Formula, Symmetry, Case, Theory, Remark, Result
surface Al vacancy on Al-terminated CuAl(11-1) (C2/m phase), -, "lowest-energy (1×1) reconstruction found, cell with β = 125°", PBEsol, "the same calculation in r2SCAN missed its lab check on pure metals' adatoms; its lowest form is Al vacancy plus Al on Cu's site plus Cu on Al's site; another, rearranged cut of this plane is lower; this form of the face wouldn't be stable in equilibrium; the path runs obliquely to this direction", "migration energy barrier in the [1-10] direction 1.62 eV; activation energy Q for [1-10] diffusion, formation plus migration, at exact stoichiometry and 300 °C 1.97 eV; saddle-point energy for hopping along [1-10], referenced to the unreconstructed defect 1.57 eV; migration barrier across [1-10] 1.62 eV; activation energy for diffusion perpendicular to [1-10] (formation + migration), stoichiometric crystal at 300 °C 1.97 eV; TS energy across [1-10] relative to the unreconstructed defect 1.57 eV"
Si vacancy on the Si-terminated C49-HfSi₂(021) surface, -, bulk-terminated surface, PBEsol, "the same calculation in r2SCAN missed its lab check on pure metals' adatoms; another, rearranged cut of this plane is lower; this ideal face wouldn't be stable in equilibrium", "migration energy barrier in the [100] direction 1.09 eV; activation energy Q for [100] diffusion, formation plus migration, at exact stoichiometry and 300 °C 1.67 eV; migration barrier along [100] relative to the lowest metastable state on the path 0.89 eV; migration barrier across [100] 1.81 eV; activation energy for diffusion perpendicular to [100] (formation + migration), stoichiometric crystal at 300 °C 2.39 eV"
diffusion of the Mo self-interstitial along the (211) twin boundary in C11b MoSi2, -, -, r²SCAN, "not checked against measurements; the defect's lowest form includes an antisite, and might come apart; may depend on the cell's width", "energy barrier to migration along [1-20] 2.38 eV; energy barrier to migration along [21-5] 2.38 eV; excess migration barrier over bulk for the easiest direction 1.00 eV; migration barrier in the easiest direction minus the bulk's, plus the segregation energy -4.20 eV"
diffusion of the Al vacancy along the Σ7 (321)[-111] symmetric tilt grain boundary in CsCl-type NiAl, -, -, r²SCAN, not checked against measurements, "energy barrier to migration along [-111] 1.45 eV; energy barrier to migration along [1-45] 1.45 eV; excess migration barrier over bulk for the easiest direction -0.54 eV; migration barrier in the easiest direction minus the bulk's, plus the segregation energy -1.05 eV"
diffusion of the pair of substitutional Cr and a vacancy on Al sites in bulk corundum Al2O3, -, charge state -3, r²SCAN, not checked against measurements; no finite-size charge correction, migration energy barrier 3.00 eV
HfN, Fm-3m, Ag migration by the interstitial mechanism, PBEsol on r2SCAN geometries, not checked against measurements, "E_m (3D) 1.81 eV; solution energy at the highest saddle point, relative to bulk Ag 12.74 eV; energy of the true interstitial relative to the lowest-energy configuration, in which it occupies a host site 1.33 eV; direct interstitial hopping barrier (no intermediate substitutional configuration) 0.48 eV"
extra Al atom adsorbed on the terminating Al layer of Os₂Al₃-type Ru₂Al₃(101), -, "bulk-terminated, minimum-surface-energy termination", PBEsol, the same calculation in r2SCAN missed its lab check on pure metals' adatoms; this ideal face wouldn't be stable in equilibrium; uses lower magnetic states in which it wasn't relaxed, migration energy barrier in the [010] direction 1.04 eV
3C-silicon carbide, "F-43m, cubic", "interstitial P diffusion, path: the lowest for long-range travel, charge +1", HSE06, a change of spin could lower the barrier; not checked against measurements, E_m 2.34 eV